Calculated properties

Si-terminated C49-TiSi₂(021) with Pt in place of one Si atom in the top plane, axes a < c < b; rev-vdW-DF2 (remark: the real surface would probably be partly covered by its own adatoms); height of Pt above the clean surface's top atoms: 0.04 Å; displacement of Pt from the lattice site: 0.60 Å; distance from Pt to the nearest Si: 2.41 Å; distance from Pt to the nearest Ti: 2.56 Å; Bader charge of Pt: -1.09 e; largest displacement of a host atom: 0.14 Å
substitutional Pt at a top-layer Si site of the Si/Ti-terminated TiSi(210) surface, axes b < c < a; rev-vdW-DF2; height of Pt above the clean surface's top atoms: 0.10 Å; displacement of Pt from the lattice site: 0.10 Å; distance from Pt to the nearest Si: 2.46 Å; distance from Pt to the nearest Ti: 2.56 Å; Bader charge of Pt: -1.48 e; largest displacement of a host atom: 0.08 Å
NiSi(010) slab with one Pt atom substituted at the Ni site 3.3 Å below its Ni/Si-terminated surface, axes b < a < c; rev-vdW-DF2; height of Pt above the clean surface's top atoms: -3.28 Å; displacement of Pt from the lattice site: 0.06 Å; distance from Pt to the nearest Si: 2.37 Å; distance from Pt to the nearest Ni: 2.67 Å; Bader charge of Pt: -1.46 e; largest displacement of a host atom: 0.17 Å
Pt-for-N substitution at one site in the top plane of the N-terminated epsilon-TaN(10-11) surface, Pt relaxes off the site; rev-vdW-DF2; height of Pt above the clean surface's top atoms: 0.83 Å; displacement of Pt from the lattice site: 0.86 Å; distance from Pt to the nearest Ta: 2.53 Å; distance from Pt to the nearest N: 3.05 Å; Bader charge of Pt: -1.03 e; largest displacement of a host atom: 0.09 Å
Pt in place of one Ni atom 1.7 Å below the ferromagnetic Ni(100) surface; rev-vdW-DF2; height of Pt above the clean surface's top atoms: -1.62 Å; displacement of Pt from the lattice site: 0.07 Å; distance from Pt to the nearest Ni: 2.50 Å; Bader charge of Pt: -0.51 e; change in the slab's magnetic moment: -0.3 μB; largest displacement of a host atom: 0.12 Å